{"formula": "Ba3Ge2P4", "sg": "P21/c", "xc": "a learned potential, harmonic, on a structure that the potential relaxed and DFT didn't", "wavenumber of the lowest-lying q = 0 optical phonon computed with an ML potential (negative for an unstable mode) [1/cm]": 38, "highest Γ-point phonon frequency without LO-TO splitting (machine-learning potential) [1/cm]": 338, "lowest phonon frequency at cell-doubling wavevectors from a machine-learning potential (negative if imaginary) [1/cm]": 20, "largest imaginary phonon frequency from a machine-learning potential (given as negative, 0 if none) [1/cm]": 0, "maximum phonon frequency (machine-learning potential) [1/cm]": 362, "average vibrational frequency calculated with a machine-learned force field [1/cm]": 174}
{"formula": "Sr4CaAl9", "sg": "R-3m", "case": "element: Al", "xc": "a learned potential, harmonic, on a structure that the potential relaxed and DFT didn't", "wavenumber of the lowest-lying q = 0 optical phonon computed with an ML potential (negative for an unstable mode) [1/cm]": 73, "highest Γ-point phonon frequency without LO-TO splitting (machine-learning potential) [1/cm]": 331, "lowest phonon frequency at cell-doubling wavevectors from a machine-learning potential (negative if imaginary) [1/cm]": 36, "largest imaginary phonon frequency from a machine-learning potential (given as negative, 0 if none) [1/cm]": 0, "maximum phonon frequency (machine-learning potential) [1/cm]": 331, "average vibrational frequency calculated with a machine-learned force field [1/cm]": 171}
{"formula": "BiAl2Se4", "sg": "P4/nnc", "xc": "a learned potential, harmonic, on a structure that the potential relaxed and DFT didn't", "wavenumber of the lowest-lying q = 0 optical phonon computed with an ML potential (negative for an unstable mode) [1/cm]": 33, "highest Γ-point phonon frequency without LO-TO splitting (machine-learning potential) [1/cm]": 455, "lowest phonon frequency at cell-doubling wavevectors from a machine-learning potential (negative if imaginary) [1/cm]": 23, "largest imaginary phonon frequency from a machine-learning potential (given as negative, 0 if none) [1/cm]": 0, "maximum phonon frequency (machine-learning potential) [1/cm]": 455, "average vibrational frequency calculated with a machine-learned force field [1/cm]": 182}
{"formula": "La3ZrO", "sg": "Pm-3m", "xc": "a learned potential, harmonic, on a structure that the potential relaxed and DFT didn't", "wavenumber of the lowest-lying q = 0 optical phonon computed with an ML potential (negative for an unstable mode) [1/cm]": 91, "highest Γ-point phonon frequency without LO-TO splitting (machine-learning potential) [1/cm]": 328, "lowest phonon frequency at cell-doubling wavevectors from a machine-learning potential (negative if imaginary) [1/cm]": 38, "largest imaginary phonon frequency from a machine-learning potential (given as negative, 0 if none) [1/cm]": 0, "maximum phonon frequency (machine-learning potential) [1/cm]": 365, "average vibrational frequency calculated with a machine-learned force field [1/cm]": 146}
{"formula": "Zr2GeN", "sg": "P63/mmc", "case": "element: Ge", "xc": "a learned potential, harmonic, on a structure that the potential relaxed and DFT didn't", "wavenumber of the lowest-lying q = 0 optical phonon computed with an ML potential (negative for an unstable mode) [1/cm]": 86, "highest Γ-point phonon frequency without LO-TO splitting (machine-learning potential) [1/cm]": 529, "lowest phonon frequency at cell-doubling wavevectors from a machine-learning potential (negative if imaginary) [1/cm]": 51, "largest imaginary phonon frequency from a machine-learning potential (given as negative, 0 if none) [1/cm]": 0, "maximum phonon frequency (machine-learning potential) [1/cm]": 529, "average vibrational frequency calculated with a machine-learned force field [1/cm]": 256}
{"formula": "orthorhombic Dy3GaO6", "sg": "Cmc21", "xc": "a learned potential, harmonic, on a structure that the potential relaxed and DFT didn't", "wavenumber of the lowest-lying q = 0 optical phonon computed with an ML potential (negative for an unstable mode) [1/cm]": 76, "highest Γ-point phonon frequency without LO-TO splitting (machine-learning potential) [1/cm]": 676, "lowest phonon frequency at cell-doubling wavevectors from a machine-learning potential (negative if imaginary) [1/cm]": 61, "largest imaginary phonon frequency from a machine-learning potential (given as negative, 0 if none) [1/cm]": 0, "maximum phonon frequency (machine-learning potential) [1/cm]": 678, "average vibrational frequency calculated with a machine-learned force field [1/cm]": 323}
{"formula": "La5RhIn2", "sg": "Pbam", "xc": "a learned potential, harmonic, on a structure that the potential relaxed and DFT didn't", "wavenumber of the lowest-lying q = 0 optical phonon computed with an ML potential (negative for an unstable mode) [1/cm]": 31, "highest Γ-point phonon frequency without LO-TO splitting (machine-learning potential) [1/cm]": 130, "lowest phonon frequency at cell-doubling wavevectors from a machine-learning potential (negative if imaginary) [1/cm]": -21, "largest imaginary phonon frequency from a machine-learning potential (given as negative, 0 if none) [1/cm]": -21, "maximum phonon frequency (machine-learning potential) [1/cm]": 134}
{"formula": "rhombohedral Sr2Ta15O32", "sg": "R-3", "case": "element: Sr", "xc": "a learned potential, harmonic, on a structure that the potential relaxed and DFT didn't", "wavenumber of the lowest-lying q = 0 optical phonon computed with an ML potential (negative for an unstable mode) [1/cm]": 15, "highest Γ-point phonon frequency without LO-TO splitting (machine-learning potential) [1/cm]": 934, "lowest phonon frequency at cell-doubling wavevectors from a machine-learning potential (negative if imaginary) [1/cm]": -32, "largest imaginary phonon frequency from a machine-learning potential (given as negative, 0 if none) [1/cm]": -32, "maximum phonon frequency (machine-learning potential) [1/cm]": 936}
{"formula": "monoclinic Li4FeSi2O7", "sg": "Cc", "xc": "a learned potential, harmonic, on a structure that the potential relaxed and DFT didn't", "wavenumber of the lowest-lying q = 0 optical phonon computed with an ML potential (negative for an unstable mode) [1/cm]": 105, "highest Γ-point phonon frequency without LO-TO splitting (machine-learning potential) [1/cm]": 1025, "lowest phonon frequency at cell-doubling wavevectors from a machine-learning potential (negative if imaginary) [1/cm]": 75, "largest imaginary phonon frequency from a machine-learning potential (given as negative, 0 if none) [1/cm]": 0, "maximum phonon frequency (machine-learning potential) [1/cm]": 1064, "average vibrational frequency calculated with a machine-learned force field [1/cm]": 469}
{"formula": "B2 YIn", "sg": "Pm-3m", "xc": "a learned potential, harmonic, on a structure that the potential relaxed and DFT didn't", "wavenumber of the lowest-lying q = 0 optical phonon computed with an ML potential (negative for an unstable mode) [1/cm]": 136, "highest Γ-point phonon frequency without LO-TO splitting (machine-learning potential) [1/cm]": 136, "lowest phonon frequency at cell-doubling wavevectors from a machine-learning potential (negative if imaginary) [1/cm]": 38, "largest imaginary phonon frequency from a machine-learning potential (given as negative, 0 if none) [1/cm]": 0, "maximum phonon frequency (machine-learning potential) [1/cm]": 189, "average vibrational frequency calculated with a machine-learned force field [1/cm]": 111}
{"formula": "orthorhombic SrZn2O3", "sg": "Cmc21", "xc": "a learned potential, harmonic, on a structure that the potential relaxed and DFT didn't", "wavenumber of the lowest-lying q = 0 optical phonon computed with an ML potential (negative for an unstable mode) [1/cm]": 87, "highest Γ-point phonon frequency without LO-TO splitting (machine-learning potential) [1/cm]": 589, "lowest phonon frequency at cell-doubling wavevectors from a machine-learning potential (negative if imaginary) [1/cm]": 17, "largest imaginary phonon frequency from a machine-learning potential (given as negative, 0 if none) [1/cm]": 0, "maximum phonon frequency (machine-learning potential) [1/cm]": 612, "average vibrational frequency calculated with a machine-learned force field [1/cm]": 298}
{"formula": "cubic K2MnF6 (potassium hexafluoromanganate)", "sg": "Fm-3m", "xc": "a learned potential, harmonic, on a structure that the potential relaxed and DFT didn't", "wavenumber of the lowest-lying q = 0 optical phonon computed with an ML potential (negative for an unstable mode) [1/cm]": 53, "highest Γ-point phonon frequency without LO-TO splitting (machine-learning potential) [1/cm]": 645, "lowest phonon frequency at cell-doubling wavevectors from a machine-learning potential (negative if imaginary) [1/cm]": 46, "largest imaginary phonon frequency from a machine-learning potential (given as negative, 0 if none) [1/cm]": 0, "maximum phonon frequency (machine-learning potential) [1/cm]": 705, "average vibrational frequency calculated with a machine-learned force field [1/cm]": 275}
{"formula": "Sc2C", "sg": "R-3m", "xc": "a learned potential, harmonic, on a structure that the potential relaxed and DFT didn't", "wavenumber of the lowest-lying q = 0 optical phonon computed with an ML potential (negative for an unstable mode) [1/cm]": 217, "highest Γ-point phonon frequency without LO-TO splitting (machine-learning potential) [1/cm]": 491, "lowest phonon frequency at cell-doubling wavevectors from a machine-learning potential (negative if imaginary) [1/cm]": 68, "largest imaginary phonon frequency from a machine-learning potential (given as negative, 0 if none) [1/cm]": 0, "maximum phonon frequency (machine-learning potential) [1/cm]": 610, "average vibrational frequency calculated with a machine-learned force field [1/cm]": 313}
{"formula": "monoclinic Sc3Se3S", "sg": "Cm", "xc": "a learned potential, harmonic, on a structure that the potential relaxed and DFT didn't", "wavenumber of the lowest-lying q = 0 optical phonon computed with an ML potential (negative for an unstable mode) [1/cm]": 101, "highest Γ-point phonon frequency without LO-TO splitting (machine-learning potential) [1/cm]": 319, "lowest phonon frequency at cell-doubling wavevectors from a machine-learning potential (negative if imaginary) [1/cm]": 56, "largest imaginary phonon frequency from a machine-learning potential (given as negative, 0 if none) [1/cm]": 0, "maximum phonon frequency (machine-learning potential) [1/cm]": 323, "average vibrational frequency calculated with a machine-learned force field [1/cm]": 189}